Calculated properties

C replacing O neighboring La replacing Zr (C$_{O}$–La$_{Zr}$) in HfZrO$_{4}$ (hafnium zirconate) [#7] (an ordered alloy, in its lowest form at each charge) was studied in HSE (remark: the supercell may bias an open shell's anisotropy; its two charges lie on unlike sites or axes; a charge isn't stable at this strain; not checked against measurements), where its defect level E(0/-1) − E$_{v}$, (001) biaxial strain of +2% equals 3.366 eV and its defect level E(0/-1) − E$_{v}$, uniaxially stressed along [100] to +1% strain equals 3.277 eV.